DFT results

Within r²SCAN+rVV10, vacancy-compensated Mg-doped Pca2₁ HfO₂, Mg on 3.12% of cation sites and vacancies on 1.56% of O sites ((111) film at -2% biaxial strain, one quasi-random Hf31MgO63 cell, uniform polarization reversal with the polar and spacer layers swapping roles) is found to have a transition-state cell volume normalized per cation site of 33.03 Å³ and a calculated energy gap (at the transition state) of 4.5 eV.
Within r²SCAN+rVV10, wurtzite GaN with Lu on 8.33% of the cation sites ((0001) film at -3% biaxial strain, one quasi-random Ga44Lu4N48 cell, uniform polarization reversal through the layered hexagonal structure) is found to have a transition-state cell volume normalized per cation site of 24.69 Å³, a saddle-point c/a ratio of 1.869 and a calculated energy gap (at the transition state) of 1.8 eV.
Within r²SCAN+rVV10, wurtzite GaN co-doped with Zn (25% of cation sites) and Ti (25% of cation sites) (stress-free, one quasi-random Ga24Zn12Ti12N48 cell, uniform polarization reversal through the layered hexagonal structure) is found to have a transition-state cell volume normalized per cation site of 22.37 Å³, a saddle-point c/a ratio of 1.349 and a calculated energy gap (at the transition state) of 1.0 eV.
polar orthorhombic (Pca21) ZrO2 with Sc on 6.25% of the cation sites and compensating vacancies on 1.56% of the O sites ((111) film at +2% biaxial strain, one quasi-random Zr30Sc2O63 cell) was studied in r²SCAN+rVV10, where its cell volume normalised by the number of cation sites equals 34.63 Å³, its average polar distortion amplitude per anion, measured from the fluorite positions equals 0.242 Å and its (σxx + σyy)/2 with z along the plane normal, tensile positive equals 5.8 GPa.
cation-codoped polar orthorhombic HfO₂ containing Gd (3.12% of cation sites) and Nb (3.12% of cation sites) (stress-free, one quasi-random Hf30GdNbO64 cell) was studied in r²SCAN+rVV10, where its cell volume normalised by the number of cation sites equals 33.27 Å³ and its average polar distortion amplitude per anion, measured from the fluorite positions equals 0.287 Å.
Within r²SCAN+rVV10, tetragonal (P42/nmc) HfO₂ co-doped with 9.38 at.% Y and 9.38 at.% P (cation basis) (stress-free, one quasi-random Hf26Y3P3O64 cell) (remark: the tetragonal cell is distorted, and is tetragonal only on average) is found to have a cell volume normalised by the number of cation sites of 33.44 Å³.
monoclinic (P21/c) ZrO2 with Mg on 3.12% of the cation sites and compensating vacancies on 1.56% of the O sites (clamped to the polar phase's (001) plane at +2% biaxial strain, in its own lowest orientation, one quasi-random Zr31MgO63 cell) was studied in r²SCAN+rVV10, where its cell volume normalised by the number of cation sites equals 35.18 Å³ and its (σxx + σyy)/2 with z along the plane normal, tensile positive equals 0.1 GPa.
vacancy-compensated Ca-doped Pca2₁ ZrO₂, Ca on 3.12% of cation sites and vacancies on 1.56% of O sites ((111) film at +1% biaxial strain, one quasi-random Zr31CaO63 cell) was studied in r²SCAN+rVV10, where its cell volume normalised by the number of cation sites equals 34.45 Å³, its average polar distortion amplitude per anion, measured from the fluorite positions equals 0.266 Å and its (σxx + σyy)/2 with z along the plane normal, tensile positive equals 3.3 GPa.
wurtzite Al0.67Sc0.33N with La on 16.7% of the cation sites ((0001) film at 0% biaxial strain, one quasi-random Al24Sc16La8N48 cell, uniform polarization reversal through the layered hexagonal structure) was studied in r²SCAN+rVV10, where its transition-state cell volume normalized per cation site equals 24.59 Å³, its saddle-point c/a ratio equals 1.424 and its calculated energy gap (at the transition state) equals 1.6 eV.
polar orthorhombic (Pca21) HfO2 with Sr on 3.12% of the cation sites and compensating vacancies on 1.56% of the O sites (clamped to the polar phase's (001) plane at +1% biaxial strain, in its own lowest orientation, one quasi-random Hf31SrO63 cell) was studied in r²SCAN+rVV10, where its cell volume normalised by the number of cation sites equals 33.59 Å³ and its (σxx + σyy)/2 with z along the plane normal, tensile positive equals 2.2 GPa.
Within r²SCAN+rVV10, polar orthorhombic (Pca21) HfO2 with Y on 3.12% of the cation sites, Sc on 3.12% of the cation sites and compensating vacancies on 1.56% of the O sites (stress-free, one quasi-random Hf30YScO63 cell, uniform polarization reversal through the tetragonal structure) is found to have a transition-state cell volume normalized per cation site of 33.23 Å³ and a calculated energy gap (at the transition state) of 4.4 eV.
Hf₀.₇₅Zr₀.₂₅O₂ in the polar orthorhombic phase (space group Pca2_1, No. 29) with uncompensated V_O on 3.12% of O sites (stress-free, one quasi-random Hf24Zr8O62 cell) was studied in r²SCAN+rVV10, where its cell volume normalised by the number of cation sites equals 33.17 Å³ and its average polar distortion amplitude per anion, measured from the fluorite positions equals 0.300 Å.